Calculated properties

At the rev-vdW-DF2 level, SiH(CH3)2 adsorbed on W(110) shows a shortest Si–W bond length between adsorbate and surface of 2.56 angstrom, a shortest H–W bond length between adsorbate and surface of 1.89 angstrom, a max. C-Si bond length (adsorbate) of 1.92 angstrom and a Si–H bond distance in the adsorbate of 1.66 angstrom.